Formula & System & Functional & Remark & Distance of closest approach (at 1000 eV) [Å] & Distance of closest approach (at 3000 eV) [Å] \\
\hline
pair of neutral Se and In atoms in vacuum & head-on approach along the lowest potential curve found, at the stated c.m. energy & scalar-relativistic MP2 & not checked against measurements & 0.659 & 0.4679 \\